Computed values

According to r2SCAN, the (100) surface of HBO2 (C2) has an ionization energy of 8.25 eV.
According to r2SCAN, the (10-10) surface of CaTe (P63/mmc) has an ionization energy of 5.02 eV.
At the r²SCAN+rVV10 level, NOF3(001) (P21/c, No. 14) shows an ionization energy of 10.08 eV.
At the r2SCAN level, Gd3LuGe4O14(11-20) (R-3m, No. 166) shows an ionization energy of 5.79 eV.
According to r²SCAN+rVV10, Pd2P3S(100) (C2/c, No. 15) has an ionization energy of 5.72 eV.
At the r²SCAN+rVV10 level, Cs3BiTe3(100) (P213, No. 198) shows an ionization energy of 3.99 eV.
According to r2SCAN, YOF(011) (C2/c, No. 15) has an ionization energy of 6.02 eV.
At the r²SCAN+rVV10 level, Mg3Si2Te6(0001) (R-3, No. 148) shows an ionization energy of 4.93 eV.
According to r²SCAN+rVV10, the (110) surface of TlAlTe2 (I4/mcm) has an ionization energy of 4.70 eV.
According to r²SCAN+rVV10, the (201) surface of K3AgAl4O8 (P21) has an ionization energy of 3.67 eV.
According to r²SCAN+rVV10, the (110) surface of Cs2NiTe2 (Cmmm) (no spin) has an ionization energy of 2.77 eV.
According to r²SCAN+U, the (001) surface of K5CuO4 (P-1) has an ionization energy of 2.07 eV.